formula	space group	functional	energy of mixing from MgHfPt2Sb2 and MgHfPt2As2 in the I-42d structure [meV/atom]
AsHfMgPt2Sb	Fdd2	r²SCAN	16.15